First-principles data

| crystal | symmetry | method | result |
|---|---|---|---|
| RbPaF₆ | Cmme | r2SCAN+rVV10 | effective mass of electrons along the crystallographic a axis 2.9 m_e |
| RbTlRuBr6 | P312 | r2SCAN+rVV10 | rubidium 4p occupation number per atom 6.0; Rb 4p-band center vs. VBM (occupied states) -10.59 eV; thallium 6s occupation number per atom 1.4; Tl 6s-band center vs. VBM (occupied states) -5.53 eV; thallium 6p occupation number per atom 1.2; ruthenium 4d occupation number per atom 6.9 |
| CoRu₃ | P6̄m2 | DFT-r2SCAN | ε1 at 633 nm -8.9; imaginary part of the relative permittivity at 633 nm 57 |
| Ca₂Co₂Ga | Immm | DFT-r2SCAN | calculated electronic band gap 0.00 eV |
| CoInTaSe₃ | P2₁/m | DFT-r2SCAN | plasma energy 1.09 eV; rms band velocity at the Fermi level 2.39 ×10⁵ m/s; figure of merit ρ0λ 106 ×10⁻¹⁶ Ω m²; lowest Drude plasma frequency 0.63 eV; largest principal plasma frequency 1.56 eV; ρλ along the most favorable axis 57.0 ×10⁻¹⁶ Ω m² |
| MgNbPd₂ | P4/mmm | DFT-r2SCAN | interband part of Im ε(ω) at a photon energy of 0.5 eV 58; interband part of Im ε(ω) at a photon energy of 0.75 eV 50; interband part of Im ε(ω) at a photon energy of 1 eV 45; interband part of Im ε(ω) at a photon energy of 1.25 eV 39; interband part of Im ε(ω) at a photon energy of 1.5 eV 28; interband part of Im ε(ω) at a photon energy of 2 eV 18 |
| Ba2RhPd3Ge4 | P-4m2 | DFT-r2SCAN | barium electric field gradient (Vzz) -1.93 ×10²¹ V/m²; quadrupole asymmetry parameter for barium 0.04; size of the Ba NMR quadrupolar coupling CQ 11.0 MHz; highest nuclear quadrupole resonance frequency of barium 5.51 MHz |
| Ag₃AuIn₃O₈ | P1̄ | DFT-r2SCAN | Pugh's ratio B/G 3.88; vl 4.27 km s⁻¹; transverse speed of sound 1.87 km s⁻¹; mean sound velocity vm 2.11 km s⁻¹; ΘD 252 K; minimum lattice thermal conductivity 0.71 W/(m·K) |
| NiCu₃ | R3̄m | DFT-r2SCAN | volume per atom 11.2 Å³ per atom |
| KNaZnS₂ | C2/c | r2SCAN+rVV10 | minimum Zn–S interatomic distance 2.33 angstrom; minimum Na–S interatomic distance 2.67 angstrom; minimum K–S interatomic distance 3.14 angstrom |
| CaNiRuGe₂ | I4̄m2 | DFT-r2SCAN | minimum Ni–Ge interatomic distance 2.40 angstrom; minimum Ru–Ge interatomic distance 2.40 angstrom; minimum Ca–Ge interatomic distance 3.15 angstrom |
| Ca₃Pd₂Ag₃ | P6̄2m | DFT-r2SCAN | plasma energy 5.05 eV; rms band velocity at the Fermi level 7.87 ×10⁵ m/s; figure of merit ρ0λ 15.7 ×10⁻¹⁶ Ω m²; lowest Drude plasma frequency 4.37 eV; largest principal plasma frequency 5.36 eV; ρλ along the most favorable axis 13.4 ×10⁻¹⁶ Ω m² |